Computed values

compound  space group  functional  bulk elastic modulus [GPa]
MoMnC  P2/m  DFT-r2SCAN  213